Formula, Symmetry, System, Functional, Remark, Isotropic hyperfine parameter a for zirconium-91 [MHz]
monoclinic ZrO2, P21/c, "interstitial Zr, charge +1, spin 1/2, about C1 symmetry, nucleus: Zr with 7 O at 2.06 to 2.33 Å and 1 Zr at 2.57 Å, 2.57 Å from the atom with the most spin", r²SCAN on HSE06 geometries, "hardly checked against measurements for such a metal; much of the isotropic part may be the PAW potential's error; the isotropic part is numerically unsure by about 3 MHz; the orbital term is left out, and may be large; the isotropic part lacks core polarization; in a test radical the isotropic part was over 25% off the all-electron value", 6.25
HfZrO4, Pc, "interstitial N, polar orthorhombic phase, Hf and Zr in alternate (001) planes, charge 0, spin 1/2, about C1 symmetry, nucleus: Zr with 7 O at 2.02 to 2.25 Å and 1 N at 2.89 Å, 2.89 Å from the atom with the most spin", PBEsol on HSE06 geometries, the isotropic part is numerically unsure by about 3 MHz; the isotropic part lacks core polarization, -6.79